PBEsol predicts that Ti4GeB4N (R-3m) has a formation energy of -1.2 eV per atom. r²SCAN gives AgZn2AlO4 (I-42m) a κ_lat along the a axis at 300 K from the phonon Boltzmann equation in r2SCAN of 4.49 W m-1 K-1, a κph(300 K) parallel to b from the Peierls–Boltzmann equation at the r²SCAN level of 4.49 W m-1 K-1, a lattice contribution to the c-axis thermal conductivity at 300 K from Boltzmann transport theory at the r2SCAN level of 3.70 W m-1 K-1, a r2SCAN BTE mean free path Λ50 at 50% thermal conductivity accumulation at 300 K of 12.8 nm, an isotopically pure average lattice thermal conductivity at 300 K (r2SCAN, BTE) of 4.32 W m-1 K-1 and a proportion of heat-carrying phonon scattering due to four-phonon interactions in an r2SCAN BTE calculation at 300 K of 22.6 %.